{"formula": "C12H11F3N6", "sg": "No. 2", "xc": "r2SCAN+rVV10", "formation energy [eV atom⁻¹]": -0.20}
{"formula": "MnCs2I2Br4", "sg": "No. 139", "xc": "r2SCAN+U+rVV10", "formation energy [eV atom⁻¹]": -1.27}
{"formula": "TmPbCsBr6", "sg": "No. 149", "xc": "r2SCAN+rVV10", "formation energy [eV atom⁻¹]": -1.75}
{"formula": "AuCuPd6", "sg": "No. 123", "xc": "r2SCAN", "formation energy [eV atom⁻¹]": -0.06}
{"formula": "Ga4Co4Sr3", "sg": "No. 217", "xc": "r2SCAN", "formation energy [eV atom⁻¹]": -0.21}
{"formula": "BaMg3P4O14", "sg": "No. 14", "xc": "r2SCAN", "formation energy [eV atom⁻¹]": -2.84}
{"formula": "PuYLi2O6", "sg": "No. 148", "xc": "r2SCAN", "formation energy [eV atom⁻¹]": -2.74}
{"formula": "VPd5Cu4", "sg": "Pmma", "xc": "r2SCAN", "formation energy [eV atom⁻¹]": -0.16}
{"formula": "Zn2CaF6", "sg": "No. 12", "xc": "r2SCAN", "formation energy [eV atom⁻¹]": -3.10}
{"formula": "Ce2TiWN6", "sg": "P21/c", "xc": "r2SCAN", "formation energy [eV atom⁻¹]": -1.38}
{"formula": "Ca(BF4)2", "sg": "C2/c", "xc": "r2SCAN", "formation energy [eV atom⁻¹]": -3.43}
{"formula": "Ti3Mn2Ga6", "sg": "Pmmn", "xc": "r2SCAN", "formation energy [eV atom⁻¹]": -0.42}
{"formula": "C11H17NO5", "sg": "No. 4", "xc": "r2SCAN+rVV10", "formation energy [eV atom⁻¹]": -0.30}
{"formula": "Pd6Ni2Cr", "sg": "No. 12", "xc": "r2SCAN", "formation energy [eV atom⁻¹]": -0.03}
{"formula": "BaTa4S8", "sg": "P-1", "xc": "r2SCAN+rVV10", "formation energy [eV atom⁻¹]": -1.45}
{"formula": "Rb2KBi2Cl9", "sg": "P321", "xc": "r2SCAN+rVV10", "formation energy [eV atom⁻¹]": -1.71}